Simulation summary

r2SCAN+rVV10 run on Si(111)(2×2) surface reconstructed with adatoms and rest atoms, no adsorbates, etch step CF4(g) → CF3 (on 1 Si) + F (on 1 Si), with the surface's Si-Si parted (CF4 breaking its C-F bond), 1.54 nm² cell finished: fluorine-carbon distance in the transition-state geometry, for the bond that breaks = 1.71 Å, ν_imag of the transition state (lower bound) = 679 cm^-1